Calculated properties

Task: estimate the DFT (PBEsol) result for a film with its surfaces parallel to the (100) planes of CaFeC (≈12-Å-thick layer with the outermost Ca substituted by Cd, indices in the ordered crystal's lattice basis).
Answer: vacuum work function 4.4 eV